Simulation summary

Formula & Symmetry & Functional & Remark & Result \\
\hline
W$_3$MoTe$_2$Se$_6$ & P$\bar{6}$m2 & r²SCAN+rVV10 and r²SCAN & signs depend on the cell's orientation & piezoelectric strain coefficient (d22) -0.6 pC/N \\
Na$_2$O$_2$ (disodium peroxide) & P$\bar{6}$2m & r2SCAN & signs depend on the cell's orientation & piezoelectric strain coefficient (d11) -2.4 pC/N \\
Ag$_2$HgSiS$_4$ & Pmn2$_1$ & r2SCAN & signs depend on the cell's orientation & piezoelectric strain coefficient (d15) -23.4 pC/N; piezoelectric strain coefficient (d24) -19.3 pC/N; piezoelectric strain coefficient (d31) -0.8 pC/N; piezoelectric strain coefficient (d32) -12.0 pC/N; piezoelectric strain coefficient (d33) 12.3 pC/N \\
stillwellite-type LBGO & P3$_1$ & r2SCAN & signs depend on the cell's orientation & piezoelectric strain coefficient (d11) 2.1 pC/N; piezoelectric strain coefficient (d14) 2.4 pC/N; piezoelectric strain coefficient (d15) 0.3 pC/N; piezoelectric strain coefficient (d22) 0.1 pC/N; piezoelectric strain coefficient (d31) 1.0 pC/N; piezoelectric strain coefficient (d33) -1.2 pC/N \\
ZnMnGa$_4$Se$_8$ & C2 & r²SCAN+rVV10 and PBEsol+U & signs depend on the cell's orientation & piezoelectric strain coefficient (d34) -1.9 pC/N; piezoelectric strain coefficient (d36) 0.7 pC/N \\
stannite-type CZGeS & - & r2SCAN & signs depend on the cell's orientation & piezoelectric strain coefficient (d14) -1.9 pC/N; piezoelectric strain coefficient (d36) -0.6 pC/N \\
MgAl$_2$Te$_2$Se$_2$ & C2 & r²SCAN+rVV10 and r²SCAN & signs depend on the cell's orientation & piezoelectric strain coefficient (d34) -3.7 pC/N; piezoelectric strain coefficient (d36) 0.8 pC/N \\
MgFeCrO$_4$ & P4$_1$22 & r²SCAN+U and HSE06 & signs depend on the cell's orientation & piezoelectric strain coefficient (d14) -0.3 pC/N \\